Computed values

Within GGA-PBEsol, Ag₇Ir (Fm3̄m, no. 225) is found to have a K0 of 143 GPa. Within PET-MAD-S 1.6 (machine-learned potential), 15R-ZnS (R3m) (+1.5% biaxial strain in the (0001) plane) (remark: doubtful: a label or description may not fit the structure that was computed) is found to have a Tr(κL)/3 at 300 K of 29.03 W m⁻¹ K⁻¹, an in-plane (⊥ c) lattice thermal conductivity at 300 K of 30.87 W m⁻¹ K⁻¹, a lattice thermal conductivity κL along c at 300 K of 25.35 W m⁻¹ K⁻¹ and an isotopically pure lattice thermal conductivity κ_pure at 300 K, averaged over x, y and z of 31.47 W m⁻¹ K⁻¹. As measured, unstrained ZnS (F-43m) has a thermal conductivity of 27 W/(m K) (m-ZnS grade). As measured, unstrained ZnS (sphalerite, F-43m) has a thermal conductivity of 26.6 W/(m K). As measured, unstrained ZnS (wurtzite, P63mc) has a thermal conductivity of 27 W/(m K) (in the basal plane). Within HSE, AgBaGa (P4/nmm, no. 129) is found to have a softest optical mode frequency at q = 0 (negative if unstable) of 51.74 1/cm. Within GGA-PBEsol, GeIrPt (F4̄3m, no. 216) (remark: without LO-TO splitting) is found to have a maximum zone-center phonon frequency (no LO-TO splitting) of 246 1/cm. AsLiRuTi (F4̄3m, no. 216) was studied in GGA-PBEsol, where its average volume per atom equals 13 Å³ per atom. Within HSE, CaLa₂RuY (P4/mmm, no. 123) is found to have a calculated energy gap of 0.0 eV. Within DFT-LDA, TaV₄ (R3̄m, no. 166) is found to have a near-Fermi-level density of states (DOS, window half-width ≈ 0.2 eV) of 1.673 states/eV per atom. Within HSE, AlNb₅ (Cmmm, no. 65) is found to have a calculated energy gap of 0.0 eV. Within HSE, AlRh₂W (I4/mmm, no. 139) (in the TaRh₂Al lattice) is found to have a calculated energy gap of 0.0 eV. InN₄ScY₂ (C2/m, no. 12) was studied in r²SCAN, where its me* equals 0.39 m0. Within HSE, ZrNb2Si2 (P4/mbm) is found to have a K0 of 189 GPa. Within GGA-PBEsol, In3GaP3Bi (Pmm2) (remark: without LO-TO splitting) is found to have a maximum zone-center phonon frequency (no LO-TO splitting) of 327 1/cm.